First-principles data

Task: estimate the r2SCAN+rVV10 result for a short-circuited MoN(0001)/GaN(0001)/MoN(0001) capacitor with a wurtzite film and Mo-terminated electrodes (8 cation planes thick, NiAs-type MoN strained to fit the film, single domain) (remark: the same calculation in HSE06 missed its lab check; an interface reacted; carriers spilled into the film in r2SCAN+rVV10, so barriers and fields reflect a pinned band edge, not the interface; in GaN, electron barriers came out too high and hole barriers too low).
Answer: Schottky barrier for electrons ΦBn (P away from the contact) -0.17 eV, Schottky barrier for electrons ΦBn (P toward the contact) 0.42 eV, hole Schottky barrier height with polarization pointing away from the interface 2.47 eV and EF − EV at the interface that the polarisation points towards 1.87 eV

Task: estimate the LDA on r2SCAN+rVV10 geometries result for a wurtzite-type GaN(0001) capacitor with Ti-terminated TiN(111) electrodes at zero bias (film: 8 cation layers, single domain, electrodes: cubic (B1) TiN strained to film, interfaces: abrupt) (remark: the same calculation in HSE06 missed its lab check; the electrode is strained by up to 6.6%; carriers spilled into the film in r2SCAN+rVV10, so barriers and fields reflect a pinned band edge, not the interface; in GaN, electron barriers came out too high and hole barriers too low).
Answer: Schottky barrier for electrons ΦBn (P away from the contact) -0.04 eV, Schottky barrier for electrons ΦBn (P toward the contact) 0.55 eV, hole Schottky barrier height with polarization pointing away from the interface 2.00 eV and EF − EV at the interface that the polarisation points towards 1.41 eV

Task: estimate the r2SCAN+rVV10 result for a shorted capacitor of wurtzite Al0.67Sc0.33N (0001) between Nb-ended NbN(111) electrodes (8 cation planes thick, ordered alloy with zigzag chains of the rarer cation, rock-salt NbN strained to fit the film, abrupt single-domain model) (remark: the same calculation in HSE06 missed its lab check; the electrode is strained by up to 5.0%).
Answer: Schottky barrier for electrons ΦBn (P away from the contact) 0.97 eV, Schottky barrier for electrons ΦBn (P toward the contact) 0.36 eV, hole Schottky barrier height with polarization pointing away from the interface 2.14 eV and EF − EV at the interface that the polarisation points towards 2.76 eV

Q: What does TASK on r2SCAN+rVV10 geometries give for a zero-bias junction of FE Hf0.5Zr0.5O2(001) (Pca2_1) with Ti-terminated TiN(111) on both sides (8 cation planes thick, ordered alloy, rock-salt TiN strained to fit the film, abrupt single-domain model, polarization counted from cubic fluorite, with 1/6 O removed for each outermost cation at its top interface, polarized away from the top interface) (remark: the same calculation in HSE06 missed its lab check; the film became distorted at an interface)?
A: The Schottky barrier for electrons ΦBn (P away from the contact) is 1.02 eV, the Schottky barrier for electrons ΦBn (P toward the contact) is 0.62 eV, the hole Schottky barrier height with polarization pointing away from the interface is 4.29 eV and the EF − EV at the interface that the polarisation points towards is 4.69 eV.

Q: What does TASK on r2SCAN+rVV10 geometries give for an orthorhombic (Pca2_1) Hf0.5Zr0.5O2(001) ferroelectric capacitor with Mo(110) electrodes at zero bias (thickness: 8 cation planes, alloy: ordered, electrodes: bcc Mo strained to the film, model: abrupt, single-domain, P reference: cubic fluorite, top interface: 100% Al on the outermost cation sites and 1/2 O removed per site, P direction: top to bottom) (remark: the same calculation in HSE06 missed its lab check)?
A: The Schottky barrier for electrons ΦBn (P away from the contact) is 3.06 eV, the Schottky barrier for electrons ΦBn (P toward the contact) is 1.79 eV, the hole Schottky barrier height with polarization pointing away from the interface is 2.28 eV and the EF − EV at the interface that the polarisation points towards is 3.55 eV.

Task: estimate the r2SCAN+rVV10 result for a shorted capacitor of tetragonal (P4mm) PbTiO3 (001) between Pt(001) electrodes (25 cation planes thick, ending in PbO, fcc Pt strained to fit the film, abrupt single-domain model) (remark: the same calculation in HSE06 missed its lab check).
Answer: Schottky barrier for electrons ΦBn (P away from the contact) 1.26 eV, Schottky barrier for electrons ΦBn (P toward the contact) 0.91 eV, hole Schottky barrier height with polarization pointing away from the interface 0.78 eV and EF − EV at the interface that the polarisation points towards 1.13 eV

Task: estimate the PBEsol with a finer k-mesh on r2SCAN+rVV10 geometries result for an orthorhombic (Pca2_1) Hf0.5Zr0.5O2(111) ferroelectric capacitor with Ru(0001) electrodes at zero bias (6 cation layers, ordered alloy, hcp Ru strained to match the film, abrupt interfaces, single domain, polarization referenced to cubic fluorite) (remark: the same calculation in HSE06 missed its lab check).
Answer: Schottky barrier for electrons ΦBn (P away from the contact) 1.55 eV, Schottky barrier for electrons ΦBn (P toward the contact) 1.73 eV, hole Schottky barrier height with polarization pointing away from the interface 2.46 eV and EF − EV at the interface that the polarisation points towards 2.28 eV

Task: estimate the PBEsol with a finer k-mesh on r2SCAN+rVV10 geometries result for a short-circuited metal-ferroelectric-metal capacitor with (001)-oriented Pca21 Hf0.5Zr0.5O2 and RuAl(110) electrodes (monodomain ordered-alloy ferroelectric 6 cation layers thick, CsCl-type RuAl constrained to its in-plane lattice, abrupt interfaces, polarization with respect to Fm-3m fluorite) (remark: the same calculation in HSE06 missed its lab check; the film is so thin that its interfaces distort its middle).
Answer: Schottky barrier for electrons ΦBn (P away from the contact) 1.38 eV, Schottky barrier for electrons ΦBn (P toward the contact) 1.29 eV, hole Schottky barrier height with polarization pointing away from the interface 2.66 eV and EF − EV at the interface that the polarisation points towards 2.75 eV

Task: estimate the HSE06 band edges on the r2SCAN+rVV10 line-up result for an orthorhombic (Pca2_1) Hf0.5Zr0.5O2(001) ferroelectric capacitor with W(110) electrodes at zero bias (8-cation-plane ordered alloy film, ε_biaxial = -1%, W (bcc) strained to match, abrupt contacts, single-domain state, P vs. cubic fluorite) (remark: this method missed its lab check).
Answer: Schottky barrier for electrons ΦBn (P away from the contact) 2.11 eV, Schottky barrier for electrons ΦBn (P toward the contact) 2.33 eV, hole Schottky barrier height with polarization pointing away from the interface 3.69 eV and EF − EV at the interface that the polarisation points towards 3.47 eV

Task: estimate the TASK on r2SCAN+rVV10 geometries result for a shorted capacitor of tetragonal (P4mm) BaTiO3 (001) between RuO2-ended SrRuO3(001) electrodes (13 cation planes thick, ending in BaO, cubic perovskite SrRuO3 strained to fit the film, abrupt single-domain model) (remark: the same calculation in HSE06 missed its lab check; sensitive to spin).
Answer: Schottky barrier for electrons ΦBn (P away from the contact) 1.17 eV, Schottky barrier for electrons ΦBn (P toward the contact) 0.57 eV, hole Schottky barrier height with polarization pointing away from the interface 1.42 eV and EF − EV at the interface that the polarisation points towards 2.03 eV

Q: What does HSE06 band edges on the r2SCAN+rVV10 line-up give for a wurtzite-type Al0.67Sc0.33N(0001) capacitor with Al-terminated RuAl(001) electrodes at zero bias (8 cation layers thick, ordered alloy with zigzag minority-cation chains, CsCl-type RuAl strained to match the film, abrupt interfaces, single domain) (remark: this method missed its lab check; the electrode is strained by up to 5.5%)?
A: The Schottky barrier for electrons ΦBn (P away from the contact) is 1.11 eV, the Schottky barrier for electrons ΦBn (P toward the contact) is 1.15 eV, the hole Schottky barrier height with polarization pointing away from the interface is 3.10 eV and the EF − EV at the interface that the polarisation points towards is 3.06 eV.

Task: estimate the HSE06 band edges on the r2SCAN+rVV10 line-up result for a short-circuited metal-insulator-metal stack (metal: Mo(110), insulator: wurtzite AlN(0001)) (film: 12 cation layers, single domain, electrodes: BCC Mo strained to film, interfaces: abrupt) (remark: this method missed its lab check).
Answer: Schottky barrier for electrons ΦBn (P away from the contact) 2.37 eV, Schottky barrier for electrons ΦBn (P toward the contact) 3.02 eV, hole Schottky barrier height with polarization pointing away from the interface 3.31 eV and EF − EV at the interface that the polarisation points towards 2.66 eV

Task: estimate the spin-polarized r2SCAN+rVV10 on geometries relaxed without spin result for a metal-ferroelectric-metal stack of (001)-oriented P4mm PbTiO3 and V(001) electrodes at zero bias (17 cation planes with PbO outermost, V in the bcc structure strained to the film's in-plane cell, sharp-interface monodomain model) (remark: the same calculation in HSE06 missed its lab check; the electrode is strained by up to 7.9%; carriers spilled into the film in r2SCAN+rVV10, so barriers and fields reflect a pinned band edge, not the interface).
Answer: Schottky barrier for electrons ΦBn (P away from the contact) -0.01 eV, Schottky barrier for electrons ΦBn (P toward the contact) 0.09 eV, hole Schottky barrier height with polarization pointing away from the interface 2.07 eV and EF − EV at the interface that the polarisation points towards 1.97 eV

Q: What does PBEsol with a finer k-mesh on r2SCAN+rVV10 geometries give for a shorted capacitor of wurtzite AlN (0001) between Cu(001) electrodes (8 cation planes thick, fcc Cu strained to fit the film, abrupt single-domain model) (remark: the same calculation in HSE06 missed its lab check; the electrode is strained by up to 6.4%)?
A: The Schottky barrier for electrons ΦBn (P away from the contact) is 2.96 eV, the Schottky barrier for electrons ΦBn (P toward the contact) is 2.15 eV, the hole Schottky barrier height with polarization pointing away from the interface is 1.24 eV and the EF − EV at the interface that the polarisation points towards is 2.04 eV.

Task: estimate the r2SCAN+rVV10 result for a shorted capacitor of wurtzite Al0.67Sc0.33N (0001) between W(110) electrodes (6 cation planes thick, ordered alloy with zigzag chains of the rarer cation, bcc W strained to fit the film, abrupt single-domain model) (remark: the same calculation in HSE06 missed its lab check; the film is so thin that its interfaces distort its middle).
Answer: Schottky barrier for electrons ΦBn (P away from the contact) 0.89 eV, Schottky barrier for electrons ΦBn (P toward the contact) 1.51 eV, hole Schottky barrier height with polarization pointing away from the interface 2.42 eV and EF − EV at the interface that the polarisation points towards 1.81 eV

Q: What does r2SCAN+rVV10 give for a shorted capacitor of polar (Pca21) HfO2 (111) between W-ended WN(0001) electrodes (6 cation planes thick, NiAs-type WN strained to fit the film, abrupt single-domain model, polarization counted from cubic fluorite) (remark: the same calculation in HSE06 missed its lab check; the electrode is strained by up to 5.0%)?
A: The Schottky barrier for electrons ΦBn (P away from the contact) is 1.62 eV, the Schottky barrier for electrons ΦBn (P toward the contact) is 2.34 eV, the hole Schottky barrier height with polarization pointing away from the interface is 3.32 eV and the EF − EV at the interface that the polarisation points towards is 2.60 eV.

Q: What does r2SCAN+rVV10 give for a shorted capacitor of tetragonal (P4mm) KNbO3 (001) between Ni-ended NiAl(001) electrodes (17 cation planes thick, ending in NbO2, CsCl-type NiAl strained to fit the film, abrupt single-domain model) (remark: the same calculation in HSE06 missed its lab check; sensitive to the k-mesh; carriers spilled into the film in r2SCAN+rVV10, so barriers and fields reflect a pinned band edge, not the interface)?
A: The Schottky barrier for electrons ΦBn (P away from the contact) is -0.04 eV, the Schottky barrier for electrons ΦBn (P toward the contact) is -0.44 eV, the hole Schottky barrier height with polarization pointing away from the interface is 2.02 eV and the EF − EV at the interface that the polarisation points towards is 2.42 eV.

Q: What does LDA on r2SCAN+rVV10 geometries give for a short-circuited metal-insulator-metal stack (metal: Rh(001), insulator: wurtzite AlN(0001)) (tFE = 8 cation layers, Rh (FCC) strained to match the FE, single domain, abrupt metal/FE interfaces) (remark: the same calculation in HSE06 missed its lab check)?
A: The Schottky barrier for electrons ΦBn (P away from the contact) is 2.90 eV, the Schottky barrier for electrons ΦBn (P toward the contact) is 2.81 eV, the hole Schottky barrier height with polarization pointing away from the interface is 1.43 eV and the EF − EV at the interface that the polarisation points towards is 1.51 eV.

Task: estimate the PBEsol with a finer k-mesh on r2SCAN+rVV10 geometries result for FE KNbO3 (tetragonal, P4mm, (001) orientation) contacted on both sides by TiC(001) electrodes shorted together (17 cation planes thick, ending in KO, rock-salt TiC strained to fit the film, abrupt single-domain model) (remark: the same calculation in HSE06 missed its lab check; the electrode is strained by up to 8.1%; sensitive to the k-mesh; carriers spilled into the film in r2SCAN+rVV10, so barriers and fields reflect a pinned band edge, not the interface).
Answer: Schottky barrier for electrons ΦBn (P away from the contact) 0.15 eV, Schottky barrier for electrons ΦBn (P toward the contact) -0.37 eV, hole Schottky barrier height with polarization pointing away from the interface 1.39 eV and EF − EV at the interface that the polarisation points towards 1.91 eV

Task: estimate the HSE06 band edges on the r2SCAN+rVV10 line-up result for a shorted capacitor of polar (Pca21) HfO2 (111) between Pt(111) electrodes (6 cation planes thick, fcc Pt strained to fit the film, abrupt single-domain model, polarization counted from cubic fluorite) (remark: this method missed its lab check; an electrode reconstructed).
Answer: Schottky barrier for electrons ΦBn (P away from the contact) 3.10 eV, Schottky barrier for electrons ΦBn (P toward the contact) 3.22 eV, hole Schottky barrier height with polarization pointing away from the interface 3.03 eV and EF − EV at the interface that the polarisation points towards 2.91 eV

Q: What does LDA on r2SCAN+rVV10 geometries give for FE BaTiO3 (tetragonal, P4mm, (001) orientation) contacted on both sides by TiN(001) electrodes shorted together (17 cation planes thick, ending in TiO2, rock-salt TiN strained to fit the film, abrupt single-domain model) (remark: the same calculation in HSE06 missed its lab check; the electrode is strained by up to 6.1%; carriers spilled into the film in r2SCAN+rVV10, so barriers and fields reflect a pinned band edge, not the interface)?
A: The Schottky barrier for electrons ΦBn (P away from the contact) is -0.09 eV, the Schottky barrier for electrons ΦBn (P toward the contact) is -0.28 eV, the hole Schottky barrier height with polarization pointing away from the interface is 1.86 eV and the EF − EV at the interface that the polarisation points towards is 2.04 eV.

Task: estimate the PBEsol on r2SCAN+rVV10 geometries result for a shorted capacitor of tetragonal (P4mm) PbZr0.5Ti0.5O3 (001) between NbO2-ended SrNbO3(001) electrodes (17 cation planes thick, ending in PbO, ordered alloy, cubic perovskite SrNbO3 strained to fit the film, abrupt single-domain model) (remark: the same calculation in HSE06 missed its lab check; sensitive to spin; carriers spilled into the film in r2SCAN+rVV10, so barriers and fields reflect a pinned band edge, not the interface).
Answer: Schottky barrier for electrons ΦBn (P away from the contact) 0.08 eV, Schottky barrier for electrons ΦBn (P toward the contact) -0.36 eV, hole Schottky barrier height with polarization pointing away from the interface 2.32 eV and EF − EV at the interface that the polarisation points towards 2.76 eV

Q: What does PBEsol with a finer k-mesh on r2SCAN+rVV10 geometries give for a shorted Hf0.5Zr0.5O2-based FeCAP (Pca21 phase, (001) orientation) with CoSi2(001) electrodes terminated by silicon (12 cation planes across the film, ordered alloy configuration, misfit taken up by straining the fluorite-type CoSi2, abrupt single-domain approximation, P measured from cubic fluorite) (remark: the same calculation in HSE06 missed its lab check; the electrode is strained by up to 5.1%)?
A: The Schottky barrier for electrons ΦBn (P away from the contact) is 1.27 eV, the Schottky barrier for electrons ΦBn (P toward the contact) is 1.27 eV, the hole Schottky barrier height with polarization pointing away from the interface is 2.75 eV and the EF − EV at the interface that the polarisation points towards is 2.75 eV.

Q: What does PBEsol on r2SCAN+rVV10 geometries give for FE Hf0.5Zr0.5O2(111) (Pca2_1) between (111)-oriented iridium plates with no voltage across them (8-cation-layer film, cation-ordered, fcc Ir electrodes strained to the film's lattice, monodomain, sharp interfaces, polarization referenced to the cubic fluorite phase) (remark: the same calculation in HSE06 missed its lab check)?
A: The Schottky barrier for electrons ΦBn (P away from the contact) is 1.86 eV, the Schottky barrier for electrons ΦBn (P toward the contact) is 1.98 eV, the hole Schottky barrier height with polarization pointing away from the interface is 2.16 eV and the EF − EV at the interface that the polarisation points towards is 2.04 eV.